Simulation summary

Within r²SCAN with HSE06 band edges, interstitial tungsten (W$_{\mathrm{i}}$) in Si (growth conditions most conducive to defect formation) is found to have an energy of defect formation with the Fermi level at the gap centre of 4.25 eV. Within r²SCAN+rVV10 with HSE06 band edges, hafnium-site scandium (ScHf) in 1T-HfS$_{2}$ in P$\bar{3}$m1 (growth conditions most conducive to defect formation) is found to have an energy of defect formation with the Fermi level at the gap centre of 0.28 eV. Oxygen-site fluorine (FO) in CsOH·3H$_{2}$O in P2$_{1}$/c (4e site at (0.3, 0.53, 0.11), most favorable growth conditions for the defect) was studied in r²SCAN+rVV10 with HSE06 band edges, where its energy of defect formation with the Fermi level at the gap centre equals 0.08 eV. Interstitial In in In2SnO5 in Cmcm (in the growth that favours it most) was studied in r²SCAN with HSE06 band edges (remark: further charges may be stable), where its energy of defect formation with the Fermi level at the gap centre equals -2.50 eV. Within r²SCAN+rVV10 with HSE06 band edges, interstitial hydrogen (H$_{\mathrm{i}}$) in MoSeS in P$\bar{3}$m1 (growth conditions most conducive to defect formation) (remark: further charges may be stable) is found to have an energy of defect formation with the Fermi level at the gap centre of 1.78 eV. Oxygen-site nitrogen (NO) in Ga$_{2}$Sr$_{3}$O$_{6}$ in I4/mmm (8g (0, 0.5, 0.08), in the defect's most favourable growth limit) was studied in r²SCAN with HSE06 band edges, where its energy of defect formation with the Fermi level at the gap centre equals 2.09 eV. Within r²SCAN+rVV10 with HSE06 band edges, interstitial H in Li2HPO3·H2O in P21/c (in equilibrium with the phases into which the crystal would decompose) is found to have an energy of defect formation with the Fermi level at the gap centre of 0.89 eV. Within r²SCAN with HSE06 band edges, indium-site magnesium (MgIn) in ordered In$_{1.5}$Al$_{0.5}$O$_{3}$ in R$\bar{3}$ (growth conditions most conducive to defect formation) is found to have an energy of defect formation with the Fermi level at the gap centre of 1.32 eV. Within r²SCAN+rVV10 with HSE06 band edges, interstitial S in SrIn2S4 in Fddd (in the growth that favours it most) is found to have an energy of defect formation with the Fermi level at the gap centre of 0.81 eV. Interstitial H in YVO4 in I41/amd (in the growth that favours it most) was studied in r²SCAN with HSE06 band edges, where its energy of defect formation with the Fermi level at the gap centre equals 0.17 eV. Within r²SCAN with HSE06 band edges, an yttrium-site vacancy (VY) in T-NbYO$_{4}$ (growth conditions most conducive to defect formation) (remark: further charges may be stable) is found to have an energy of defect formation with the Fermi level at the gap centre of 1.85 eV. An oxygen-site vacancy (VO) in TiIn$_{2}$O$_{5}$ in Pnma (growth environment most conducive to this defect, lattice site 4c (0.37, 0.25, 0.15)) was studied in r²SCAN with HSE06 band edges, where its energy of defect formation with the Fermi level at the gap centre equals -1.44 eV.